Calculated properties

## Y2Ir3Ge5 (space group Ibam), Ge and Ir on each other's sites, charge: 0
r²SCAN results
site-exchange energy for two neighboring atoms: 1.79 eV

## Mn3B4 (space group Immm), B and Mn on each other's sites, charge: 0
r²SCAN results
site-exchange energy for two neighboring atoms: 5.63 eV

## Sc2W3Si4 (scandium tungsten silicide) (space group No. 62), one scandium and one tungsten atom with their lattice sites swapped, charge: 0
r²SCAN results
site-exchange energy for two neighboring atoms: 2.37 eV

## double perovskite Ba2NiMoO6 (space group No. 225), one molybdenum and one nickel atom with their lattice sites swapped, charge: 0
r²SCAN+U results
site-exchange energy for two neighboring atoms: 2.91 eV

## Lu6IrO12 (lutetium iridium oxide) (space group No. 148), one iridium and one lutetium atom with their lattice sites swapped, charge: 0
r²SCAN results
site-exchange energy for two neighboring atoms: 2.24 eV

## Ti7TaC8 (titanium tantalum carbide) (space group No. 225), one tantalum and one titanium atom with their lattice sites swapped, charge: 0
r²SCAN results
site-exchange energy for two neighboring atoms: 0.05 eV

## Ni-In compound Ni13In9 (space group No. 12), one indium and one nickel atom with their lattice sites swapped, charge: 0
r²SCAN results
site-exchange energy for two neighboring atoms: 0.77 eV

## spinel ZnIn2O4, one indium and one zinc atom with their lattice sites swapped, charge: 0
r²SCAN results
site-exchange energy for two neighboring atoms: 0.42 eV

## FeB-type YNi, one nickel and one yttrium atom with their lattice sites swapped, charge: 0
r²SCAN results
site-exchange energy for two neighboring atoms: 4.22 eV

## Ti-W compound Ti3W (space group No. 225), one titanium and one tungsten atom with their lattice sites swapped, charge: 0
r²SCAN results
site-exchange energy for two neighboring atoms: -0.18 eV

## hexagonal BN, one boron and one nitrogen atom with their lattice sites swapped, charge: 0
r²SCAN+rVV10 results
site-exchange energy for two neighboring atoms: 8.18 eV

## ZnIn2SnP4 (zinc indium tin phosphide) (space group No. 121), one indium and one tin atom with their lattice sites swapped, charge: 0
r²SCAN results
site-exchange energy for two neighboring atoms: 0.17 eV

## In2TiO5 (indium titanium oxide) (space group No. 62), one indium and one titanium atom with their lattice sites swapped, charge: 0
r²SCAN results
site-exchange energy for two neighboring atoms: 1.86 eV

## PtCu3 (space group Pm-3m), Cu and Pt on each other's sites, charge: 0
r²SCAN results
site-exchange energy for two neighboring atoms: 0.54 eV

## Hf3NbO (space group Pm-3m), Hf and Nb on each other's sites, charge: 0
r²SCAN results
site-exchange energy for two neighboring atoms: 0.59 eV

## Pb15TiO17 (lead titanium oxide) (space group No. 25), one lead and one titanium atom with their lattice sites swapped, charge: 0
r²SCAN+rVV10 results
site-exchange energy for two neighboring atoms: 2.43 eV

## TiCuSi (titanium copper silicide) (space group No. 62), one copper and one silicon atom with their lattice sites swapped, charge: 0
r²SCAN results
site-exchange energy for two neighboring atoms: 1.49 eV

## monazite LaCrO4, one chromium and one lanthanum atom with their lattice sites swapped, charge: 0
r²SCAN+U results
remark: ends as another defect, in which an exchanged atom lies far from the site that it was given
site-exchange energy for two neighboring atoms: 3.79 eV

## HfTi3O8 (hafnium titanium oxide) (space group No. 2), one hafnium and one titanium atom with their lattice sites swapped, charge: 0
r²SCAN results
site-exchange energy for two neighboring atoms: -0.15 eV

## Te3SeO8 (space group P-1), O and Se on each other's sites, charge: 0
r²SCAN+rVV10 results
site-exchange energy for two neighboring atoms: 6.33 eV

## Ti2Ge3Si (space group C2221), Ge and Si on each other's sites, charge: 0
r²SCAN results
site-exchange energy for two neighboring atoms: -0.03 eV

## Ca-In compound CaIn2 (space group No. 194), one calcium and one indium atom with their lattice sites swapped, charge: 0
r²SCAN results
remark: ends as another defect, in which an exchanged atom lies far from the site that it was given
site-exchange energy for two neighboring atoms: 2.86 eV

## La6Mg23P (lanthanum magnesium phosphide) (space group No. 225), one lanthanum and one magnesium atom with their lattice sites swapped, charge: 0
r²SCAN results
site-exchange energy for two neighboring atoms: 1.91 eV

## Fe-Al compound Fe5Al6 (space group No. 71), one aluminum and one iron atom with their lattice sites swapped, charge: 0
r²SCAN results
site-exchange energy for two neighboring atoms: 0.77 eV